| Crystal | Symmetry | Case | Theory | Remark | Result |
|---|---|---|---|---|---|
| Tl2ReCl2Br4 | C2/m, #12 | (001) surface, film thickness 17.7 Å | DFT (PBEsol) | not the ground state | magnetic moment per atom 0.33 μB/atom |
| Ga2AlN2As | Imm2, #44 | (100) surface, film thickness 6.8 Å | r2SCAN meta-GGA | - | average nearest-neighbor distance 1.979 Å; slab thickness between the outermost nuclei 5.761 Å; separation of the closest pair of atoms 1.848 Å |